Computed values

Within r²SCAN, Sn3SiGe4 (space group P-43m, no. 215) is found to have an enthalpy of mixing ΔH_mix from the F-43m end members SiGe and SnGe of 32.89 meV/atom.